DFT results

Within DFT (r2SCAN), tetragonal Nb8Ta (space group I4/mmm) (in the V8Ta lattice) is found to have a N(E) within ~0.2 eV of EF of 1.050 states/eV per atom.
Within DFT (LDA), orthorhombic Hf4Ti2SiGe3 (space group Amm2) (+1.2% [100] uniaxial strain) is found to have a N(E) within ~0.2 eV of EF of 0.917 states/eV per atom.
Within DFT (r2SCAN), Ag2CuAl4 (space group R3m) (-2% biaxial strain in the (0001) plane) (remark: doubtful) is found to have a N(E) within ~0.2 eV of EF of 0.264 states/eV per atom.
Within DFT (r2SCAN), monoclinic AuSbSe (space group C2/m) (in the AuSbTe lattice) is found to have a N(E) within ~0.2 eV of EF of 0.180 states/eV per atom.
Within DFT (r2SCAN), orthorhombic Fe3GaN (space group Cmcm) (ε_biax = +0.5% in the (001) plane) is found to have a N(E) within ~0.2 eV of EF of 0.690 states/eV per atom, a near-EF spin polarization of -35.70 %, a largest atomic spin magnetic moment of 2.386 Bohr magnetons, a ΔE vs. the undeformed cell of 0.429 meV atom⁻¹ and a mean in-plane stress σ∥ (positive = tensile) of 1.121 GPa.
tetragonal La3Au2 (space group I4/mmm) was studied in WC, where its N(E) within ~0.2 eV of EF equals 1.054 states/eV per atom.
Fe4Ti3Si (space group Im-3m) was studied in TASK, where its N(E) within ~0.2 eV of EF equals 0.099 states/eV per atom.
tetragonal Pd6Si (space group P4/mmm) (external pressure of 6 GPa) was studied in DFT-PBEsol, where its N(E) within ~0.2 eV of EF equals 0.597 states/eV per atom.
Within DFT (LDA), MgTiCdGa (space group Pmmm) is found to have a N(E) within ~0.2 eV of EF of 0.461 states/eV per atom and a mean Fermi speed of 4.321 10⁵ m/s.
orthorhombic WV2C (space group Cmcm) was studied in rev-vdW-DF2, where its N(E) within ~0.2 eV of EF equals 0.502 states/eV per atom.
tetragonal MnPt7 (space group I4/mmm) (+1.5% [110] uniaxial strain) was studied in LDA (VWN), where its N(E) within ~0.2 eV of EF equals 1.169 states/eV per atom, its near-EF spin polarization equals 25.01 % and its largest atomic spin magnetic moment equals 3.554 Bohr magnetons.
Within DFT (r2SCAN), tetragonal In3GaAs3P (space group P4/mmm) (ε_biax = +1.2% in the (001) plane) is found to have a N(E) within ~0.2 eV of EF of 0.539 states/eV per atom, a ΔE vs. the undeformed cell of 3.178 meV atom⁻¹ and a mean in-plane stress σ∥ (positive = tensile) of 1.956 GPa.
Within DFT-PBEsol, cubic Nb6InGa (space group Pm-3) (+1.2% [111] uniaxial strain) (remark: doubtful: the cells may differ in a second way, such as a distortion that only some of them made, so their differences needn't come from the stated change) is found to have a N(E) within ~0.2 eV of EF of 1.351 states/eV per atom and a ΔE vs. the undeformed cell of -0.494 meV atom⁻¹.
rhombohedral Mg2HfBiO6 (space group R3) (ε_biax = -2.4% in the (0001) plane) was studied in TASK, where its N(E) within ~0.2 eV of EF equals 0.479 states/eV per atom.
rhombohedral TiTa2VC4 (space group R3m) was studied in DFT-PBEsol, where its N(E) within ~0.2 eV of EF equals 0.383 states/eV per atom.
monoclinic Au2AgPd2Zn2 (space group C2/m) (in the Au2AgCu2Zn2 lattice) was studied in hybrid DFT (HSE06), where its N(E) within ~0.2 eV of EF equals 0.267 states/eV per atom.